Simulation summary

Compound	Space group	Case	Functional	Remark	Result
Hf2CGe	R3m	-	MACE-MPA-0 (machine-learned potential)	without LO-TO splitting	ω_max(Γ) 446 cm⁻¹
Cd2 Hg4 S1 Te5	P3m1	-	SOGGA	-	bulk modulus B0 45 GPa
Al1 As1 Bi1 P1	R3m	-	r²SCAN+D3(BJ)-ATM	-	average volume per atom 27.1 A^3/atom
Ca2Mn4N2AsP	Amm2	-	PBEsol+DMFT	not the ground state	largest paramagnetic-state d-shell local moment at long times 1.359 μB; maximum equal-time d-shell moment 2.365 μB; m*/m_band 2.698
anatase-type TaNO	-	(001) plane strained biaxially by -0.75%	DFT-PBEsol	-	static εr 31.7
Ag2CuAl3	P-3m1	-	DFT (r2SCAN)	-	average volume per atom 15.2 A^3/atom
rhombohedral potassium niobium oxide	R3m	-	r²SCAN+D3(BJ)	-	calculated energy band gap 2.67 eV
NaGeAs	R3m	-	DFT-PBEsol	-	G_Hill 23.35 GPa; Young's modulus (Voigt–Reuss–Hill average) 57.98 GPa; C11 92.19 GPa; C12 20.54 GPa; C13 16.64 GPa
Cd2 Cl2 F4 In1 Tl1	I4mm	external pressure of 2 GPa	DFT-PBEsol	-	average volume per atom 19.9 A^3/atom
TeSe2	R-3m	+1% uniaxial strain along [1-100]	HSE06+D3	-	average volume per atom 28.3 A^3/atom
O4 Rb4 Ru1	C2/m	applied [100]–[010] shear of +3.38%	PBEsol+SOC	-	magnetic moment 0.22 Bohr magnetons per atom
In2AlGaP3As	Cm	+1% biaxial strain in the (010) plane, other dimensions held	TASK	-	calculated lowest direct bandgap 1.993 eV